Calculated properties

crystal & space group & case & method & remark & result \\
\hline
BaV2TeO8 & P21/c & La on Ba's site & r2SCAN with HSE06 band edges & - & unpaired electron count at charge +1 0.00; unpaired electron count at charge 0 1 \\
Sr5Ti2N6 & C2/c & S on N's site, site 8f at 0.21 0.1 0.43 & r2SCAN with HSE06 band edges & further charges may be stable & unpaired electron count at charge +1 0.00; unpaired electron count at charge 0 1 \\
As2SeS2 & No. 14 & N_{S} defect, Wyck. 4e, frac. coords [0.37, 0.63, 0.38] & r2SCAN+rVV10 with HSE06 band edges & further charges may be stable & unpaired electron count at charge +2 1; unpaired electron count at charge 0 1; unpaired electron count at charge -1 0.00 \\
CdInPS & R3m & Cd vacancy & r2SCAN+rVV10 with HSE06 band edges & - & unpaired electron count at charge -1 1; unpaired electron count at charge -2 0.00 \\
Ga2Te5 & No. 87 & Br_{Te} defect, Wyck. 8h, x/a = 0.19, y/b = 0.33, z/c = 0 & r2SCAN+rVV10 with HSE06 band edges & further charges may be stable & unpaired electron count at charge +1 0.00; unpaired electron count at charge 0 1 \\
sinoite (Si2ON2) & - & N_{i} defect & r2SCAN with HSE06 band edges & - & unpaired electron count at charge +1 0.00; unpaired electron count at charge 0 1; unpaired electron count at charge -1 0.00; unpaired electron count at charge -3 0.00 \\
alpha-SrCN2 & Pnma & interstitial Cu & r2SCAN with HSE06 band edges & - & unpaired electron count at charge +2 1; unpaired electron count at charge +1 0.00; unpaired electron count at charge 0 1; unpaired electron count at charge -1 0.00 \\
Ti3O3N2 & No. 8 & Al_{Ti} defect, position 2a, x/a = 0, y/b = 0, z/c = 0 & r2SCAN with HSE06 band edges & further charges may be stable & unpaired electron count at charge 0 1; unpaired electron count at charge -1 0.00 \\
C20H44Li2N4 & No. 2 & v_{H} defect, site multiplicity 2, Wyckoff letter i, coordinates 0.46, 0.12, 0.08 & r2SCAN+rVV10 with HSE06 band edges & - & unpaired electron count at charge 0 1; unpaired electron count at charge -1 0.00 \\
half-Heusler ScPdSb & F-43m & N on Sb's site & r2SCAN with HSE06 band edges & further charges may be stable & unpaired electron count at charge -1 1; unpaired electron count at charge -2 0.00 \\
BaCu2O2 & No. 141 & F_{O} defect & r2SCAN with HSE06 band edges & - & unpaired electron count at charge +1 0.00; unpaired electron count at charge 0 1; unpaired electron count at charge -1 0.00 \\
Mg2Si2As3P & No. 5 & v_{Si} defect & r2SCAN with HSE06 band edges & further charges may be stable & unpaired electron count at charge +2 0.00; unpaired electron count at charge +1 1; unpaired electron count at charge 0 0.00; unpaired electron count at charge -2 0.00; unpaired electron count at charge -3 1 \\
Ga3AlN4 & No. 215 & v_{Al} defect & r2SCAN with HSE06 band edges & - & unpaired electron count at charge -2 1; unpaired electron count at charge -3 0.00 \\
AcScF6 & No. 148 & F_{i} defect & r2SCAN with HSE06 band edges & - & unpaired electron count at charge +1 0.00; unpaired electron count at charge 0 1; unpaired electron count at charge -1 0.00 \\
ZrMo2O8 & C2/m & O vacancy, site 4i at 0.16 0 0.28 & r2SCAN+rVV10 with HSE06 band edges & further charges may be stable & unpaired electron count at charge +2 0.00; unpaired electron count at charge +1 1 \\
Zn4Se3S & No. 215 & S_{i} defect & r2SCAN with HSE06 band edges & - & unpaired electron count at charge +1 1; unpaired electron count at charge 0 0.00; unpaired electron count at charge -2 0.00 \\